DFT results

1. Lu2Si2S7 [C2/m]: DFT-r2SCAN calculated density 4.026 g/cc, average nearest-neighbour interatomic distance 2.211 Å, lattice parameter along the a axis 8.552 Å, b-axis length 10.68 Å, c lattice constant 5.826 Å, lattice angle β of the conventional cell 102.2 degrees
2. monoclinic LiGeBiSe3 [Pm, #6]: DFT-HSE06 calculated density 5.980 g/cc, average nearest-neighbour interatomic distance 2.671 Å